{"compound": "4H-SiC", "system": "substitutional vanadium on the Si site neighboring substitutional F on the C site, 4H polytype, charge +1, spin 3/2, on the hexagonal site of C and the quasi-cubic site of Si, about C1 symmetry, nucleus: Si with 4 C at 1.85 to 1.89 Å, 3.08 Å from the atom with the most spin", "method": "DD-PBE0 on HSE06 geometries", "remark": "this charge is never the stable one; a state with opposed spins is lower; the ground state is unsure; the isotropic part lacks core polarization", "Fermi-contact hyperfine coupling a for silicon-29 [MHz]": -21.1, "anisotropic ²⁹Si hyperfine constant b (A∥ = a + 2b) [MHz]": -0.72}